Calculated properties

With rev-vdW-DF2, we obtain for (CH₃)₂NNH₂* dissociation to N(CH₃)₂* + NH₂* on Ir(111) with 3.1 acac/nm² preadsorbed (1.61 nm² cell, acac: acetylacetonate) (remark: this method missed its lab check on clean surfaces' barriers; the layer has a lower arrangement that the search missed; the layer rearranges into a higher form than its reference, and a lower one may exist; the search may have missed a lower arrangement of the layer) a reaction barrier measured from the adsorbed reactant of 0.24 eV.
With r²SCAN+rVV10//rev-vdW-DF2, we obtain for the reaction RhCl(PF3)2* → Rh(PF3)2* + Cl* on Rh(111) precovered with 11.4 Al per nm² (1.57 nm² cell) (remark: the same calculation in rev-vdW-DF2 missed its lab check on clean surfaces' barriers; the surface itself rearranges; the layer rearranges into a lower form than its reference; an adsorbed state may be short-lived; it may split as it lands; counts from the reactant's rearranged layer; the top may be too high, as its layer is in a higher form than the reactant's; the search may have missed a lower arrangement of the layer; the slab's lower magnetic state isn't used) a reaction barrier measured from the adsorbed reactant of 0.10 eV.
With optB88-vdW//rev-vdW-DF2, we obtain for the reaction (CH3)2NNH2* → N(CH3)2* + NH2* on Ru(0001) precovered with 2.9 PF3 per nm² (1.02 nm² cell) (remark: the same calculation in rev-vdW-DF2 missed its lab check on clean surfaces' barriers) a reaction barrier measured from the adsorbed reactant of 0.43 eV and a ΔE_a,app (covered − clean), with gas-phase reference states of -0.29 eV.
With rev-vdW-DF2, we obtain for the dissociation of adsorbed CH₃CH₂I into adsorbed C₂H₅ and I on F-precovered Mo(110) (10.7 F atoms per nm²) (lateral cell area: 1.12 nm²) (remark: this method missed its lab check on clean surfaces' barriers; the layer has a lower arrangement that the search missed; the layer rearranges into a higher form than its reference, and a lower one may exist; further bonds break past the saddle) a reaction barrier measured from the adsorbed reactant of 0.22 eV and a ΔE_a,app (covered − clean), with gas-phase reference states of 0.38 eV.